Task: estimate the revPBE result for Ga_Sb in rock salt SnSb (1 out of 16) (remark: doubtful: it includes the strain energy of another functional's geometry).
Answer: ΔE_sub 0.38 eV

Task: estimate the GGA-PBEsol result for SnGeO4 (space group I41md, #109).
Answer: density 6.518 g/cm^3, mean nearest-neighbour (NN) spacing 1.914 Å, lattice parameter a 6.528 Å, unit-cell edge length c 6.106 Å and Sn–neighbour distance averaged over the 6 closest atoms 2.047 Å

Q: What does MS2 give for Nb6InPb (space group Pm-3, #200) (remark: doubtful: it includes the strain energy of another functional's geometry)?
A: The excess enthalpy over a mechanical mixture of Pm-3n Nb3Pb and Pm-3n Nb3In is 2.300 meV per atom.

Q: What does DFT-LDA give for LaRu2P2 (space group I4/mmm, #139) (remark: doubtful: it includes the strain energy of another functional's geometry)?
A: The heat of formation is -1.07 eV atom⁻¹.

Task: estimate the DFT-LDA result for the (010) surface of TlGaAlP3 (space group Imm2) (6.0 Å film) (remark: doubtful: it includes the strain energy of another functional's geometry).
Answer: surface energy σ 0.92 J/m²

Task: estimate the GGA-PBEsol result for the wurtzite BeO (10-10) surface (space group P63mc, #186) (4.7 Å thick film).
Answer: CBM depth below vacuum 1.44 eV
Measurements on BeO (P63mc) find an electron affinity of 1.5 eV.

Q: What does GGA-PBEsol give for the FeVSi2 (100) surface (space group P21, #4) (9.1 Å thick film) (remark: doubtful)?
A: The surface energy σ is 2.62 J/m².

Task: estimate the r²SCAN result for the 211 MAX phase Zr2AlC (11-20) surface (6.6 Å thick film).
Answer: surface energy σ 2.01 J/m²

Q: What does RPBE give for the Al3PAs2 (100) surface (space group I-4m2, #119) (5.9 Å thick film)?
A: The CBM depth below vacuum is 4.89 eV.

Task: estimate the MACE-MPA-0 (machine-learned potential) result for CrMnTe2 (space group R3m).
Answer: lowest zone-center optical phonon frequency (negative if imaginary) 32.32 cm-1

Task: estimate the DFT-LDA result for a freestanding sheet of HfSnTe3S (space group Pm, #6) (number of layers: 1) (remark: doubtful).
Answer: average DOS within approximately ±0.2 eV of the Fermi level 0.262 states/eV per atom

Task: estimate the GGA-PBE result for the OsSnS (100) surface (space group Pmn21, #31) (7.6 Å thick film) (remark: doubtful: the gap is so narrow that the bands may be crossed or inverted).
Answer: calculated min. direct gap 0.051 eV

Q: What does DFT-LDA give for a freestanding sheet of Pb3SnI8 (space group P2/m, #10) (N = 2 layers)?
A: The CBM depth below vacuum is 4.19 eV.

Q: What does GGA-PBEsol give for Sr_Y in Cs2AgYCl6 (space group Fm-3m, #225) (1 out of 4)?
A: The total magnetic moment per cell is 0.998 μ_B and the maximum spin magnetic moment on a single atom is 0.151 μ_B.

Q: What does SevenNet-0 (machine-learned potential) give for Cr3Si-type Nb3Sb?
A: The Hill shear modulus is 71.12 GPa, the Hill-averaged Young's modulus is 189.0 GPa, the C11 is 297.3 GPa, the C12 is 127.5 GPa, the C44 is 63.15 GPa and the VRH Poisson's ratio is 0.329.

Q: What does GGA-PBEsol give for Cd4Zn2Te3S3 (space group C2, #5)?
A: The bulk modulus B0 is 53 GPa.